Simulation summary

G-phase MnAl12, at 5 gigapascals by OFR2 -> mean atomic volume 14.9 Å^3/atom
B2 Fe2 Ni1 (space group #127) by DFT-HSE06 -> net spin moment 1.12 μB/atom
Bi2 Ge1 La1 (space group #123) by DFT (LDA) -> arithmetic mean of the Voigt and Reuss shear moduli 28.94 GPa, Young's modulus (Voigt–Reuss–Hill average) 75.85 GPa, elastic constant C11 97.29 GPa, elastic constant C12 56.08 GPa, elastic constant C13 51.84 GPa, elastic constant C33 87.50 GPa
Al1 As1 In4 P3 Sb1 (space group #9), ordered P1 structure with 100% unlike-atom pairs by DFT-HSE06 -> mean atomic volume 26.7 Å^3/atom
Mo1 N5 Ti4 (space group #139) by DFT-PBEsol (remark: without LO-TO splitting) -> highest Γ-point phonon frequency 598 cm⁻¹
Ag5 Cl1 F4 (space group #87) by DFT-PBEsol -> enthalpy of formation -0.77 eV atom⁻¹
Mg3Cu3Bi4 (space group P-43m) by DFT-r2SCAN -> mean atomic volume 26.4 Å^3/atom
Mo1 Rh2 Ta1 Ti2 (space group #99) by vdW-DF3-opt1 -> enthalpy of formation -0.40 eV atom⁻¹
Mo4 Nb3 Ta3 W4 (space group #38), ordered Amm2 structure with 33% unlike-atom pairs by PET-OMat-S (machine-learned potential) -> energy relative to the Cmmm ordering -1.724 meV/atom
Hg2 Pb3 Sn1 Te6 (space group #65) by MACE-MPA-0 (machine-learned potential) -> mean atomic volume 33.2 Å^3/atom
C9H3BCl4F2N2 (space group #2), at 1.5 gigapascals by HSE06+D3(BJ) -> calculated band-gap energy 2.06 eV
C8H6Br4 (space group #2), at 4 gigapascals by TASK -> calculated band-gap energy 3.49 eV
Fe3Ru2Pt4Ni3 (space group P2/m) by DFT-PBEsol (remark: not the ground state) -> average Ru-site bond length (12 nearest neighbors) 2.619 Å
Mg1 S6 Sn5 (space group #12) by DFT-HSE06 -> mean atomic volume 23.9 Å^3/atom
C12H4P2Se2 (space group #2), at 4 gigapascals by HSE06+D3 -> calculated band-gap energy 0.92 eV
rhombohedral V2O3 by mBEEF -> net spin moment 0.80 μB/atom
Co1 Fe5 (space group #38) by PBEsol+DMFT -> max. long-lived d moment (PM state) 0.506 μ_B, maximum instantaneous local moment of a d shell 1.908 μ_B, quasiparticle mass enhancement factor m*/mb 1.597
Ca2 Ge1 Mg1 N1 (space group #123) by SOGGA -> bulk elastic modulus 67 GPa
Al1 Pt8 (space group #139), -1% strain applied along the [001] axis by DFT-PBEsol -> density of states within about 0.2 eV of the Fermi energy 0.911 states/eV per atom, E(ε) − E(0) 0.669 meV/atom, σ (uniaxial, tension positive) -1.458 GPa
I4 In3 K1 (space group #65) by DFT-PBEsol -> mean atomic volume 40.5 Å^3/atom
Br2 F4 K2 Zr1 (space group #139) by DFT-r2SCAN -> mean atomic volume 24.3 Å^3/atom
Ag1 Co4 (space group #87) by BEEF-vdW -> net spin moment 1.32 μB/atom
O6 Ru1 Sc1 Sr2 (space group #123) by LAK -> density of states within about 0.2 eV of the Fermi energy 0.682 states/eV per atom
Li1 O2 Sc1 (space group #166) by TASK -> CBM effective mass 1.43 m0
Al2 Mg2 Se5 (space group #164), [1-100], [0001] shear strain component = +3% by TM -> mh* (harmonic average over directions) 0.801 m0
Li1 Nb1 Rh1 Tl1 (space group #216) by BLYP -> elastic constant C44 50.95 GPa, Poisson's ratio (Hill) 0.353, isotropic aggregate VP 4.114 km s⁻¹, transverse wave speed cT in a polycrystalline solid 1.960 km s⁻¹, Debye temperature ΘD from the average sound velocity 254.5 K
Xe (space group #225) by r²SCAN+D3(BJ) (remark: doubtful: two programs disagree under rVV10) -> mean atomic volume 61.3 Å^3/atom
Au2 Bi1 Sr2 (space group #71) by mBEEF -> calculated band-gap energy 0.00 eV
Mn2FeSn3 (space group Cmmm) by DFT (LDA) -> net spin moment 0.93 μB/atom
C14H12Cl6Si2 (space group #2) by HSE06+D3 (remark: doubtful) -> CBM effective mass 2.29 m0
HfTe (space group P4/nmm), +1.2% biaxial strain in the (001) plane by r²SCAN+D3(BJ) -> density of states within about 0.2 eV of the Fermi energy 0.544 states/eV per atom, average electron speed at the Fermi level 3.282 10⁵ m/s, E(ε) − E(0) 4.956 meV/atom, avg. in-plane stress (+ = tension) 2.608 GPa
Al1 K1 O4 Si1 (space group #82), -1.5% equibiaxial strain in (001) by optB88-vdW -> calculated band-gap energy 4.71 eV